DFT results

| formula | symmetry | case | method | remark | result | observed |
|---|---|---|---|---|---|---|
| PdNiSn2 | P-3m1 | - | PET-OMat-S (machine-learned potential) | - | energy of formation -0.38 eV per atom | - |
| BaMg2Sb2 | P-3m1 | (0001) in-plane biaxial strain of +0.8% | DFT-PBEsol | without LO-TO splitting | top optical phonon 236 cm⁻¹ | - |
| niobium monocarbide | P-6m2 | lattice parameters set to MoC values | DFT-PBEsol | - | resistivity at 300 K 28.0 μΩ cm | unstrained NbC (Fm-3m): resistivity 19 μΩ cm |
| Zr2TaC2N | P-3m1 | - | DFT-PBEsol | - | lowest optical phonon at the zone centre (negative if imaginary) 134.6 cm⁻¹; resistivity from phonons at 300 K (in the basal plane) 16.19 μΩ cm; resistivity from phonons at 300 K (along c) 22.04 μΩ cm; electrons' mean free path at 300 K 6.611 nm | - |